Simulation summary

Formula, Case, Functional, Remark, Mo contribution to the conduction band minimum [%], Exchange splitting of the conduction band minimum (minority minus majority spin) [eV]
Zn2SnO4 (P4122) with 6.25% of the Zn sites occupied by Mo (1.5×10²¹ cm⁻³), "periodic supercell, dopant charge state q = 0, site next to 6 O, undoped r2SCAN cell parameters, SOC not included", TASK on r2SCAN geometries, not checked against measurements, 1.3, 0.049